{"formula": "tetragonal AgAl4Ni3", "sg": "P-4m2", "xc": "MACE-MPA-0 (machine-learned potential)", "ΔH_f [eV/atom]": -0.3}
{"formula": "tetragonal CoCu5Ni2", "sg": "I4/mmm", "xc": "DFT (r2SCAN)", "ΔH_f [eV/atom]": 0.1}
{"formula": "rhombohedral In4NiPd2", "sg": "R-3m", "xc": "DFT (r2SCAN)", "ΔH_f [eV/atom]": -0.3}
{"formula": "monoclinic Ca2N2Ni", "sg": "C2/m", "xc": "DFT (PBEsol)", "ΔH_f [eV/atom]": -0.7}
{"formula": "monoclinic GaO8ScTa2", "sg": "Cm", "xc": "hybrid DFT (HSE06)", "ΔH_f [eV/atom]": -3.0}
{"formula": "tetragonal Mn3NbTi2", "sg": "P4/mmm", "xc": "MS-B86bl", "remark": "doubtful: it includes the strain energy of another functional's geometry", "ΔH_f [eV/atom]": -0.2}
{"formula": "orthorhombic Co2PdSi3Ti3", "sg": "Amm2", "xc": "DFT (r2SCAN)", "ΔH_f [eV/atom]": -0.8}
{"formula": "trigonal Ga3In5SSe7", "sg": "P3m1", "xc": "PBEsol+D3(BJ)", "remark": "doubtful: it includes the strain energy of another functional's geometry", "ΔH_f [eV/atom]": -0.5}
{"formula": "rhombohedral ClIP2Zn4", "sg": "R-3m", "xc": "PET-MAD-S 1.6 (machine-learned potential)", "ΔH_f [eV/atom]": -0.3}
{"formula": "Cs3H2F", "sg": "Cmmm", "xc": "WC", "ΔH_f [eV/atom]": -1.2}
{"formula": "monoclinic S5Se3Ta4", "sg": "Cm", "case": "Cm chemical order, 50% hetero-pairs", "xc": "rVV10", "ΔH_f [eV/atom]": -1.0}
{"formula": "triclinic BaCaHgP2", "sg": "P1", "case": "P1 chemical order, 64% hetero-pairs", "xc": "PET-MAD-S 1.6+D3(BJ) (machine-learned potential)", "ΔH_f [eV/atom]": -1.0}
{"formula": "tetragonal AgCa2", "sg": "I4/mcm", "xc": "hybrid DFT (HSE06)", "remark": "doubtful: it includes the strain energy of another functional's geometry", "ΔH_f [eV/atom]": -0.2}
{"formula": "triclinic Co2Cu2Ni", "sg": "P-1", "case": "P-1 chemical order, 50% hetero-pairs", "xc": "DFT (PBEsol)", "ΔH_f [eV/atom]": 0.1}
{"formula": "HgS", "sg": "P3m1", "xc": "DFT-LDA", "remark": "doubtful: it includes the strain energy of another functional's geometry", "ΔH_f [eV/atom]": -0.2, "experiment": "HgS (α (cinnabar), P3121): formation enthalpy -58.2 kJ/mol (298 K)"}
{"formula": "C22H12Te4", "sg": "P-1", "xc": "PET-OMat-S+D3(BJ) (machine-learned potential)", "ΔH_f [eV/atom]": 0.2}
{"formula": "orthorhombic Ag2BaBi4", "sg": "Cmmm", "xc": "r2SCAN+D3(BJ)", "ΔH_f [eV/atom]": -0.2}
{"formula": "triclinic In4S2SeTe", "sg": "P1", "xc": "rev-vdW-DF2", "ΔH_f [eV/atom]": -0.5}
{"formula": "trigonal Se2Sn3Te", "sg": "P-3m1", "case": "starting from the P-3m1 structure", "xc": "SCAN", "remark": "doubtful: it includes the strain energy of another functional's geometry", "ΔH_f [eV/atom]": -0.3}
{"formula": "tetragonal CoCuPt4Ru2", "sg": "P4/mmm", "xc": "PET-OMat-S (machine-learned potential)", "ΔH_f [eV/atom]": 0.1}
{"formula": "monoclinic CaCdCu4O6", "sg": "P21/m", "xc": "r2SCAN+rVV10", "ΔH_f [eV/atom]": -1.2}
{"formula": "tetragonal Cd4Se5Sn", "sg": "I4/mmm", "xc": "MACE-MPA-0 (machine-learned potential)", "ΔH_f [eV/atom]": -0.5}
{"formula": "Ti2Si3C5", "sg": "I-4m2", "xc": "MACE-MPA-0 (machine-learned potential)", "ΔH_f [eV/atom]": -0.1}
{"formula": "orthorhombic Au4FeV", "sg": "Cmmm", "xc": "DFT (PBEsol)", "remark": "doubtful", "ΔH_f [eV/atom]": 0.0}